## CrMgRbF6 (P312)
PET-OMat-S (machine-learned potential) results
cell volume per atom: 16.9 Å3/atom

## GaAlSe2 (Cm)
DFT-LDA results
remark: doubtful: it includes the strain energy of another functional's geometry
formation energy: -0.62 eV atom⁻¹

## LuBiO3 (R3c)
r2SCAN meta-GGA results
bulk modulus: 59 GPa

## GaCdSbSe (R3m)
DFT (PBEsol) results
cell volume per atom: 28.4 Å3/atom

## Nb2CoIr (Pmn21), -1.5% biaxial strain in the (010) plane
r2SCAN meta-GGA results
density of states N(E) averaged over approximately EF ± 0.2 eV: 0.617 states/eV per atom
energy relative to the unstrained structure: 1.124 meV per atom
mean in-plane stress (negative in compression): -0.380 GPa

## In3AlRh2Cu2Fe4Hf4 (Fmm2), -1% biaxial strain in the (001) plane
DFT (PBEsol) results
density of states N(E) averaged over approximately EF ± 0.4 eV: 0.626 states/eV per atom
highest spin moment of any atom: 1.131 μB
energy relative to the unstrained structure: 2.044 meV per atom
mean in-plane stress (negative in compression): -1.992 GPa

## La2RbCsO4 (P-6m2), -1% uniaxial strain along [1-100]
SevenNet-l3i5 (machine-learned potential) results
energy relative to the unstrained structure: 0.734 meV per atom
uniaxial stress (+ tensile, − compressive): -1.125 GPa

## VSiP (P4/nmm)
GAM results
cell volume per atom: 11.9 Å3/atom

## ZnHg2Cd2Se5 (I-4m2)
HSE06 hybrid DFT results
formation energy: -0.59 eV atom⁻¹

## orthorhombic Sb2Se3, +4.5% shear strain between [001] and [010]
rev-vdW-DF2 results
me*: 0.38 m0
experimental value: unstrained Sb2Se3 (Pnma): electron mass 2.2 m_e

## PtSn2VS8 (P2/m)
PBEsol+DMFT results
highest long-lived on-site d-electron moment in the paramagnetic (PM) phase: 1.004 μB
largest instantaneous d-shell magnetic moment: 1.936 μB
quasiparticle mass enhancement 1/Z: 2.023

## GaFeLa2C (P4/mmm)
r2SCAN meta-GGA results
cell volume per atom: 21.8 Å3/atom